{"compound": "Be₂GeSiAs₄ (110)", "space_group": "I4̄", "system": "As-terminated, with BeSi beneath, from the bulk band edges", "method": "DFT-HSE06", "ionization energy [eV]": 5.5}
{"compound": "MgCN₂ (101̄4)", "space_group": "R3̄m", "system": "N-terminated, with MgC beneath, from the bulk band edges", "method": "DFT-HSE06", "ionization energy [eV]": 6.8}
{"compound": "BaTi6O13", "space_group": "P-1", "system": "(001) surface, ending in BaO over 3 O, from the bulk band edges", "method": "DFT-HSE06", "ionization energy [eV]": 7.5}
{"compound": "Ba₂LuSbO₆ (111)", "space_group": "Fm3̄m", "system": "terminated by half a layer of Lu, with BaO₃ beneath, from the bulk band edges", "method": "DFT-r2SCAN", "ionization energy [eV]": 3.4}
{"compound": "Ba₃Lu₄O₉ (011̄2)", "space_group": "R32", "system": "BaO-terminated, with O beneath, from the bulk band edges", "method": "DFT-r2SCAN", "ionization energy [eV]": 4.0}
{"compound": "SrCrF₆ (100)", "space_group": "C2/m", "system": "F-terminated, with 2 F beneath, from the bulk band edges", "method": "DFT-HSE06", "ionization energy [eV]": 9.5}
{"compound": "SrIr2P2", "space_group": "P3221", "system": "(10-10) surface, ending in P over Sr, from the bulk band edges", "method": "DFT-HSE06", "ionization energy [eV]": 3.4}
{"compound": "In₂TeSe₄ (100)", "space_group": "I4/m", "system": "Se-terminated, with Se and In₂Te beneath, from the bulk band edges", "method": "DFT-HSE06", "ionization energy [eV]": 6.6}
{"compound": "Li₇NbO₆ (112̄6)", "space_group": "R3", "system": "O-terminated, with LiO beneath, from the bulk band edges", "method": "DFT-HSE06", "ionization energy [eV]": 6.1}
{"compound": "Ca₄ZrN₄ (22̄1)", "space_group": "P1̄", "system": "terminated by CaN (out of Ca₄ZrN₄), with Ca₃ZrN₃ (out of Ca₄ZrN₄) and Ca₄ZrN₄ beneath, from the bulk band edges", "method": "DFT-r2SCAN", "ionization energy [eV]": 3.0}
{"compound": "BiNbO₄ (110)", "space_group": "Cmc2₁", "system": "O-terminated, with Bi, O and O beneath, from the bulk band edges", "method": "DFT-HSE06", "ionization energy [eV]": 7.2}
{"compound": "Li₂U₃O₇(PO₄)₂ (001)", "space_group": "I4₁/amd", "system": "UO₂-terminated, with 2 O beneath, from the bulk band edges", "method": "DFT-HSE06", "ionization energy [eV]": 7.8}
{"compound": "SrAg₂S₂ (0001)", "space_group": "P3̄m1", "system": "Ag-terminated, with S beneath, from the bulk band edges", "method": "DFT-r2SCAN", "ionization energy [eV]": 5.0}
{"compound": "piemontite (Ca₂MnAl₂Si₃O₁₂(OH))", "system": "(101̄)-oriented surface, terminated by half a layer of Al, with O beneath, from the bulk band edges", "method": "DFT-HSE06", "ionization energy [eV]": 7.1}
{"compound": "BaAg₂SnTeSe₃ (1̄11)", "space_group": "P1", "system": "TeSe-terminated, with BaAg beneath, from the bulk band edges", "method": "r2SCAN+rVV10", "ionization energy [eV]": 4.5}
{"compound": "SmMg₂H₇ (101)", "space_group": "P4₁2₁2", "system": "terminated by H (out of Mg₂H₃), with MgH (out of Mg₂H₃), Mg, half a layer of H and H beneath, from the bulk band edges", "method": "DFT-r2SCAN", "remark": "4f levels left out", "ionization energy [eV]": 5.0}
{"compound": "α-MnMoO4-type CrVO₄ (001)", "space_group": "C2/m", "system": "terminated by 2 O, with Cr (out of CrO) and 2 O beneath, from the bulk band edges", "method": "DFT-HSE06", "ionization energy [eV]": 8.3}
{"compound": "Y₃MoO₇ (110)", "space_group": "C222₁", "system": "terminated by half a layer of O, with 3 O, Y₂Mo₂, 3 O, 2 O and 2 O beneath, from the bulk band edges", "method": "DFT-HSE06", "ionization energy [eV]": 5.5}
{"compound": "BaCa(CO₃)₂ (100)", "space_group": "P2₁/m", "system": "O-terminated, with 2 O beneath, from the bulk band edges", "method": "DFT-r2SCAN", "ionization energy [eV]": 6.1}
{"compound": "BaCu(SeO₃)₂ (201)", "space_group": "C2/c", "system": "terminated by half a layer of Ba, with SeO beneath, from the bulk band edges", "method": "DFT-r2SCAN", "ionization energy [eV]": 5.4}
{"compound": "double perovskite Sr₂NdSbO₆ (001)", "system": "O-terminated, with 2 Sr beneath, from the bulk band edges", "method": "DFT-HSE06", "remark": "4f levels left out", "ionization energy [eV]": 5.3}
{"compound": "HgWO4", "space_group": "C2/c", "system": "(110) surface, ending in half a plane of Hg over O, from the bulk band edges", "method": "DFT-HSE06", "ionization energy [eV]": 8.0}
{"compound": "BaZn₂O₃ (011)", "space_group": "Immm", "system": "terminated by half a layer of Ba, with O beneath, from the bulk band edges", "method": "DFT-r2SCAN", "ionization energy [eV]": 3.1}
{"compound": "Ca₂ZrSi₄O₁₂ (010)", "space_group": "P2₁/m", "system": "terminated by half a layer of CaO₂, with Si₂O beneath, from the bulk band edges", "method": "DFT-HSE06", "ionization energy [eV]": 8.5}
{"compound": "Sr₈Bi₄OF₂ (101)", "space_group": "I4/mmm", "system": "terminated by half a layer of SrO, with Sr beneath, from the bulk band edges", "method": "r2SCAN+rVV10", "ionization energy [eV]": 2.8}
{"compound": "minrecordite (CaZn(CO₃)₂)", "system": "(101̄4)-oriented surface, O-terminated, with O and C beneath, from the bulk band edges", "method": "DFT-HSE06", "ionization energy [eV]": 7.7}
{"compound": "fergusonite LaNbO4", "space_group": "C2/c", "system": "(110) surface, ending in La over O, from the bulk band edges", "method": "DFT-r2SCAN", "ionization energy [eV]": 5.3}
{"compound": "C₁₄H₂₈Cu₂O₂₀ (011)", "space_group": "P1̄", "system": "terminated by H (out of H₃O₂), with half a layer of O, 2 H (out of H₄O), H, H₂O (out of H₄O), half a layer of O, CuO, O, H, H₂O₂ (out of H₃O₂) and H beneath, from the bulk band edges", "method": "r2SCAN+rVV10", "ionization energy [eV]": 5.9}
{"compound": "In₂SbP (101)", "space_group": "I4̄2d", "system": "terminated by half a layer of Sb, with In beneath, from the bulk band edges", "method": "DFT-HSE06", "ionization energy [eV]": 4.8}
{"compound": "CoPO₃F·3H₂O (010)", "space_group": "P1̄", "system": "H-terminated, with H and F beneath, from the bulk band edges", "method": "r2SCAN+U+rVV10", "ionization energy [eV]": 5.7}
{"compound": "rock-salt CdS", "space_group": "Fm-3m", "system": "(100) surface, ending in CdS over CdS, from the bulk band edges", "method": "DFT-HSE06", "ionization energy [eV]": 5.8, "lab value": "CdS (P63mc): ionisation energy 7.21 eV"}
{"compound": "half-Heusler HfIrSb", "space_group": "F-43m", "system": "(110) surface, ending in HfIrSb over HfIrSb, from the bulk band edges", "method": "DFT-r2SCAN", "ionization energy [eV]": 4.4}